First-principles data

GGA-PBEsol gives orthorhombic K5 Li1 S6 (space group Amm2) a hole eff. mass (directional harmonic avg.) of 2.147 m_0.
GGA-PBEsol gives GaAlP2 (space group Pmc21) an average electron effective mass of 0.31 m_0.